[optB88-vdW//r2SCAN+rVV10] a-SiO2 slab with 4.1 surface OH per nm², reaction O-H* + MoCl5 → O-MoCl4* + HCl at a full inhibitor layer of butanoic acid (bound by nPrCOOH + OH* → C4H7O2* + H2O; 3.4 per nm²), A = 1.45 nm² per cell (remark: not checked against measurements; one patch of a glass that a learned potential made; the slab has a lower form): ΔE, separated reactants → adsorbed products = 0.93 eV